Li14Mn2O9 (P-3, #147) was studied in HSE06 hybrid DFT, where its theoretical Eg equals 3.95 eV. Within GW (G0W0@PBE), HfS4Se6Sn4 (P3m1, #156) is found to have a theoretical Eg of 1.14 eV.